Sr2IrPt (R3m); PET-OMat-S (machine-learned potential); E_form: -0.48 eV per atom
trigonal hafnium ruthenium bromide (HfRuBr6) (#162); DFT-LDA; conduction-band effective mass: 1.13 m0
monoclinic manganese germanide (MnGe2) (#12); DFT (PBEsol); net spin moment: 0.07 μB/atom
triclinic AlGa4NP4 (#1), (001)-plane biaxial strain: -2.4%, cell clamped out of plane; AK13 (remark: doubtful); conduction-band effective mass: 0.45 m0
orthorhombic platinum silicide (PtSi2) (#58), lattice parameters set to PtGe2 values; DFT (PBEsol); K0: 96 GPa
monoclinic scandium yttrium selenide (ScYSe3) (#11); DFT-LDA; conduction-band effective mass: 0.74 m0
orthorhombic V2CoIn intermetallic (#71); r2SCAN meta-GGA; computed electronic band gap: 0.00 eV
orthorhombic CISb (#59); TASK; conduction-band effective mass: 1.06 m0